{"formula": "Au-In-Sn compound Au6In2Sn", "sg": "C2/m", "case": "(100) face, thickness t = 8.7 Å", "xc": "GGA-PBEsol", "work function [eV]": 4.52}